According to DFT (r2SCAN), Be at infinite dilution in CoNi<sub>3</sub>Si<sub>8</sub> (space group No. 221) has a heat of solution of Be of -0.51 eV, a heat of solution of Be at saturation of -0.25 eV and a change of volume by one atom of Be of -3.8 Å³.
At the DFT (r2SCAN) level, a dilute Be solute in Hf2NbC2 (space group C2/c) shows a heat of solution of Be of 1.48 eV, a heat of solution of Be at saturation of 1.90 eV and a change of volume by one atom of Be of 5.0 Å³.